Calculated properties

* Ag2AuGe5P6 in I-42m: r²SCAN+rVV10 ρ 5.86 g/cm^3, formation energy with respect to competing phases 14 meV per atom, E_coh per atom 3.75 eV per atom
* PbSn2GeTe4 in Cm: r²SCAN+rVV10 ρ 6.78 g/cm^3, formation energy with respect to competing phases 18 meV per atom, E_coh per atom 3.28 eV per atom
* CaGeO3 (calcium metagermanate) in R-3: r²SCAN ρ 4.60 g/cm^3, formation energy with respect to competing phases 76 meV per atom, E_coh per atom 5.33 eV per atom [measured: CaGeO3 (perovskite, Pnma): density = 5.17 g/cm³]
* FeO in Ama2: r²SCAN+U ρ 5.04 g/cm^3, formation energy with respect to competing phases 45 meV per atom [measured: FeO (wuestite, Fm-3m): density = 6 g/cm³]
* WCl3 (tungsten(III) chloride) in P63/mcm: r²SCAN+U+rVV10 ρ 4.77 g/cm^3, formation energy with respect to competing phases 39 meV per atom
* Zr5AlSi2N in Cmcm: r²SCAN ρ 5.85 g/cm^3, formation energy with respect to competing phases 45 meV per atom, E_coh per atom 6.17 eV per atom, density of states at the Fermi energy 0.61 per eV per atom
* PaFeBi in F-43m: r²SCAN ρ 12.10 g/cm^3, formation energy with respect to competing phases 167 meV per atom, E_coh per atom 4.47 eV per atom
* SrB2O4 (strontium metaborate) in P63/mcm: r²SCAN+rVV10 ρ 2.58 g/cm^3, formation energy with respect to competing phases 183 meV per atom, E_coh per atom 6.46 eV per atom
* CdZn3In4 in I4/mmm: r²SCAN+rVV10 ρ 7.68 g/cm^3, E_coh per atom 1.98 eV per atom, density of states at the Fermi energy 0.407 per eV per atom
* Ba2Sc2O5 in P4/mmm: r²SCAN ρ 5.23 g/cm^3, formation energy with respect to competing phases 48 meV per atom, E_coh per atom 6.32 eV per atom
* Cu2MgHfO4 in P2/m: r²SCAN+U ρ 6.53 g/cm^3, formation energy with respect to competing phases 50 meV per atom
* Au5Sb7 in P-3m1: r²SCAN ρ 10.24 g/cm^3, E_coh per atom 2.86 eV per atom, density of states at the Fermi energy 0.394 per eV per atom
* SrCaSnSiO4I2 in P-1: r²SCAN ρ 4.21 g/cm^3, formation energy with respect to competing phases 30 meV per atom, E_coh per atom 5.04 eV per atom
* GaPON2 in P21: r²SCAN ρ 3.86 g/cm^3, formation energy with respect to competing phases -71 meV per atom, E_coh per atom 4.86 eV per atom
* NiSc4N4H in Immm: r²SCAN ρ 4.66 g/cm^3, formation energy with respect to competing phases 36 meV per atom, E_coh per atom 5.94 eV per atom, density of states at the Fermi energy 0.11 per eV per atom
* Li4Hg2P2Se in P-3m1: r²SCAN+rVV10 ρ 5.60 g/cm^3, formation energy with respect to competing phases 92 meV per atom, E_coh per atom 2.63 eV per atom
* ZrNb11N in P4/mmm, spin polarization neglected: r²SCAN ρ 8.32 g/cm^3, E_coh per atom 6.53 eV per atom, density of states at the Fermi energy 1.096 per eV per atom
* 4H-silicon carbide: r²SCAN ρ 3.22 g/cm^3, formation energy with respect to competing phases -299 meV per atom, E_coh per atom 6.44 eV per atom [measured: density = 3.211 g/cm³ (4H); SiC (phase not stated): cohesive energy = 6.34 eV per atom]
* Mg2HfZr3N6 in P63/mmc: r²SCAN ρ 6.99 g/cm^3, formation energy with respect to competing phases 22 meV per atom, E_coh per atom 6.38 eV per atom, density of states at the Fermi energy 0.08 per eV per atom
* Ag4Au2Bi in Cmcm: r²SCAN ρ 12.45 g/cm^3, formation energy with respect to competing phases 53 meV per atom, E_coh per atom 2.95 eV per atom, density of states at the Fermi energy 0.31 per eV per atom
* LiMo2N3 in P63/mcm: r²SCAN ρ 7.05 g/cm^3, formation energy with respect to competing phases -111 meV per atom, E_coh per atom 5.30 eV per atom, density of states at the Fermi energy 0.13 per eV per atom
* Sr2TaO4 in I4/mmm: r²SCAN ρ 6.85 g/cm^3, formation energy with respect to competing phases 88 meV per atom, E_coh per atom 6.34 eV per atom, density of states at the Fermi energy 0.26 per eV per atom
* PbSnPoTe in R3m: r²SCAN+rVV10 ρ 8.04 g/cm^3, formation energy with respect to competing phases 13 meV per atom, E_coh per atom 3.18 eV per atom
* CoNiBe2 in P4/mmm: r²SCAN+rVV10 ρ 6.62 g/cm^3, formation energy with respect to competing phases 7 meV per atom, density of states at the Fermi energy 0.42 per eV per atom
* Sr4BeSi3B2O14 in P-421m, spin polarization neglected: r²SCAN ρ 4.05 g/cm^3, E_coh per atom 6.32 eV per atom
* RaSc2O4 in C2/c: r²SCAN ρ 6.28 g/cm^3, formation energy with respect to competing phases 5 meV per atom, E_coh per atom 6.52 eV per atom
* Y3MnNi8 in R3m: r²SCAN ρ 7.63 g/cm^3, formation energy with respect to competing phases 14 meV per atom, E_coh per atom 4.73 eV per atom, density of states at the Fermi energy 0.58 per eV per atom
* Ca2FeMo3O12 in C2/c: r²SCAN+U ρ 4.61 g/cm^3, formation energy with respect to competing phases 28 meV per atom
* Zr3Ti2MoN in Fd-3m: r²SCAN ρ 6.68 g/cm^3, formation energy with respect to competing phases 39 meV per atom, E_coh per atom 5.89 eV per atom, density of states at the Fermi energy 0.90 per eV per atom
* Fe2Cu in I4/mmm: r²SCAN ρ 8.13 g/cm^3, E_coh per atom 4.24 eV per atom, density of states at the Fermi energy 1.06 per eV per atom
* Cs4Al3Ti4BO16 in I-42m: r²SCAN ρ 3.42 g/cm^3, formation energy with respect to competing phases 21 meV per atom, E_coh per atom 5.99 eV per atom
* Ga4SiAs4 in P31m: r²SCAN ρ 4.98 g/cm^3, formation energy with respect to competing phases 39 meV per atom